| compound | functional | remark | result |
|---|---|---|---|
| interface between Ag (111) and K-terminated KMgF3 (001) (cubic perovskite type) | r2SCAN+rVV10 | this method failed a lab check: a work of adhesion's change between two substrates | work of separation 0.31 J/m²; work of adhesion (at most twice the metal's surface energy) 0.31 J/m²; contact angle 138 degrees |
| zinc-blende ZnTe (110) grown on orthorhombic BiInO3 (010) | r2SCAN+rVV10 | - | work of separation 1.02 J/m²; shortest distance across 1.94 Å; interface dipole 0.32 eV |
| rock-salt MgO (100) grown on cubic HfO2 (111) | r2SCAN+rVV10 | - | work of separation 1.11 J/m²; shortest distance across 2.01 Å; interface dipole -1.15 eV |
| rhombohedral KHoS2 (10-14) grown on cubic PbS (110) | r2SCAN+rVV10 | - | work of separation 0.51 J/m²; shortest distance across 2.84 Å; interface dipole -0.41 eV |
| rock-salt PaN (100) grown on orthorhombic perovskite NaMgF3 (101) | r2SCAN+rVV10 | this method failed a lab check: work of separation | work of separation 0.78 J/m² |
| hexagonal AlB2 (0001) grown on hexagonal MoSe2 (0001) | r2SCAN+rVV10 | this method failed a lab check: work of separation | work of separation 0.42 J/m² |
| interface between Cu3Au (111) and Nb2O5 (111) (B-type pentoxide type) | r2SCAN+rVV10 | this method failed a lab check: a work of adhesion's change between two substrates | work of separation 0.84 J/m²; work of adhesion (at most twice the metal's surface energy) 0.84 J/m²; contact angle 119 degrees |
| orthorhombic RuB2 (001) grown on CdSb-type ZnAs (001) | r2SCAN+rVV10 | this method failed a lab check: work of separation | work of separation 2.15 J/m² |